Simulation summary

Fr₂LiAcBr₆ (Fm3̄m); DFT-HSE06; computed least direct gap 5.36 eV; computed band gap with spin-orbit coupling 5.26 eV; computed least direct gap with spin-orbit coupling 5.26 eV
BiScIn₂S₆ (P2₁/m); r²SCAN+rVV10; electron mass within layers 0.91 m_e; electron density of states mass 1.9 m_e; effective density of conduction states at 300 K 6.5e+19 per cm³; distance to the next conduction band 0.10 eV; hole mass 0.98 m_e; hole mass within layers 1.2 m_e
CaBi2O5 (Pbca); DFT-r2SCAN; formation energy -1.67 eV per atom
Ti2MoFe (Pmma); DFT-r2SCAN; electrons per atom (filled shells, Ti 3d) 2.9; band centre from the Fermi level (filled shells, Ti 3d) -1.63 eV; electrons per atom (filled shells, Mo 4d) 5.5; band centre from the Fermi level (filled shells, Mo 4d) -1.77 eV; electrons per atom (filled shells, Fe 3d) 6.8; band centre from the Fermi level (filled shells, Fe 3d) -2.03 eV
Pd₂Cu₂Au₇ (Immm); DFT-r2SCAN; interband ε2 (0.5 eV) 71; interband ε2 (0.75 eV) 23; interband ε2 (1 eV) 13; interband ε2 (1.25 eV) 12; interband ε2 (1.5 eV) 13; interband ε2 (2 eV) 14
SrPb₂UO₈ (Cmmm); DFT-r2SCAN; distance to the next valence band 0.01 eV
MgSc₈S₄ (I4/m); DFT-r2SCAN; resistivity times mean free path along worst axis 32.9 ×10⁻¹⁶ Ω m²
C₁₆H₂₀AuN₄NaO₄S₆ (P1̄); r²SCAN+rVV10; elastic constant (C45) 0.1 GPa; elastic constant (C46) -2.6 GPa; elastic constant (C56) -3.0 GPa
LaHg3 (P63/mmc); DFT-r2SCAN; nearest neighbours (Hg–Hg) 3.16 Å; nearest neighbours (La–Hg) 3.26 Å
Ba2ZnGa3Al4 (P-4m2); DFT-r2SCAN; field gradient Vzz (Ba) 3.79 ×10²¹ V/m²; field gradient's asymmetry (Ba) 0.66; quadrupole coupling size (Ba) 21.6 MHz; highest NQR line (Ba) 11.6 MHz; field gradient Vzz (Zn) -5.30 ×10²¹ V/m²; field gradient's asymmetry (Zn) 0.00
ScIrGa2 (Cmcm); DFT-r2SCAN; width of hyperbolic range 0.00 eV; mean interband ε2 from 800 to 2500 nm 29
Ba₂ScAlO₅ (Cm); DFT-r2SCAN; electron effective mass 0.80 electron masses
Ba₃TiNb₂O₉ (P3̄m1); r²SCAN+U; electrons per atom (filled shells, O 2p) 5.0; band centre from the Fermi level (filled shells, O 2p) -5.32 eV
Cs2Ce2PaS6 (C2/m); r²SCAN+rVV10; mean Bader basin volume (Cs) 38.5 Å³; mean Bader basin volume (Ce) 20.8 Å³; mean Bader basin volume (Pa) 20.4 Å³; mean Bader basin volume (S) 34.7 Å³
Zr₂NiAl₃ (R3̄m); DFT-r2SCAN; shear modulus 95.1 GPa; Young's modulus 230 GPa; Poisson ratio 0.21; density 5.37 g/cm³; hydrostatic bulk modulus 131 GPa; universal anisotropy index 0.01
TiAu₆Al (C2/m); DFT-r2SCAN; mean Bader basin volume (Ti) 10.1 Å³; mean Bader basin volume (Au) 19.4 Å³; mean Bader basin volume (Al) 7.9 Å³
Sr₃Zn₃Si₂ (Cmcm); DFT-r2SCAN; reflectance (450 nm) 42 %; reflectance (550 nm) 49 %; reflectance (633 nm) 49 %; reflectance (650 nm) 49 %
Ca₃Pt₂Zn₂P₄ (P3̄m1); DFT-r2SCAN; wavelength (dip in reflectance) 520 nm; reflectance (dip in reflectance) 23 %
Ca₃Pt₃Al₈ (C2/m); DFT-r2SCAN; unscreened plasma energy of free electrons 3.61 eV; least unscreened plasma energy over polarisations 2.31 eV; lowest plasmon 14.79 eV; plasmonic quality −ε1/ε2 at 633 nm 0.17; sunlight absorbed by an opaque piece 39 %; daylight through a 10 nm film 23 %
Nb₃SiS₆ (P6₃22); DFT-r2SCAN; mean Bader charge (Nb) 1.53 e; mean Bader charge (Si) 1.44 e; mean Bader charge (S) -1.00 e
GdMo5O8 (P21/c); DFT-HSE06; computed least direct gap 1.50 eV
Mg₅HfIn₆ (Immm); DFT-r2SCAN; volume 22.1 Å³ per atom
Sc₂Zn₂Sn (P4/mbm); DFT-r2SCAN; interband ε2 (3 eV) 13; interband ε2 (5 eV) 10
PdRhTiSe₄ (Cm); DFT-r2SCAN; computed band gap 0.00 eV
W7O17(PO4)2 (P21/c); r²SCAN+U; mean Bader basin volume (W) 8.8 Å³; mean Bader basin volume (P) 2.8 Å³; mean Bader basin volume (O) 15.2 Å³
Zr₂TiNiPd₃As₄ (Pm); DFT-r2SCAN; volume 17.2 Å³ per atom
TlAcI (R3̄m); r²SCAN+rVV10; electron effective mass 0.54 electron masses
YRu₂Zn₂B (P4/mmm); DFT-r2SCAN; formation energy -0.42 eV per atom
Cs₃Sr₂Br₅Cl₂ (I4/mmm); r²SCAN+rVV10; field gradient Vzz (Sr) -2.31 ×10²¹ V/m²; field gradient's asymmetry (Sr) 0.00; quadrupole coupling size (Sr) 17.0 MHz; highest NQR line (Sr) 2.84 MHz; field gradient Vzz (Cl) 0.195 ×10²¹ V/m²; field gradient's asymmetry (Cl) 0.00
TaNbMo₆ (P4/mmm); DFT-r2SCAN; mean Bader basin volume (Ta) 15.1 Å³; mean Bader basin volume (Nb) 14.3 Å³; mean Bader basin volume (Mo) 16.6 Å³
shandite-type Ni₃Pb₂Se₂; DFT-r2SCAN; reflectance (450 nm) 50 %; reflectance (550 nm) 50 %; reflectance (633 nm) 48 %; reflectance (650 nm) 48 %
W₈Ru (I4/mmm); DFT-r2SCAN (remark: metallic, and in good metals electrons carry most of the heat); bulk over shear modulus 2.21; longitudinal sound speed 5.24 km/s; transverse sound speed 2.79 km/s; mean sound speed 3.11 km/s; Debye temperature 370 K; minimum lattice thermal conductivity 0.96 W/(m K)